DFT results

With r2SCAN+rVV10 with HSE06 band edges, we obtain for a Sb (01-15) contact to BaZrO<sub>3</sub> (100) (remark: this method failed a lab check: a barrier's change between two metals on one substrate) an n-SBH of 2.36 eV and a p-SBH of 2.32 eV.